First-principles data

* CdHg3Zn4Se8 (P3m1): SevenNet-0 (machine-learned potential) bulk modulus 48 GPa
* CrPt₂Cd (P4/mmm): SevenNet-l3i5 (machine-learned potential) bulk modulus 221 GPa
* Hf₂OsPdP₂ (P4̄m2): PET-OMat-S (machine-learned potential) bulk modulus 158 GPa
* Nb6AgHg3 (Amm2): DFT-PBEsol bulk modulus 142 GPa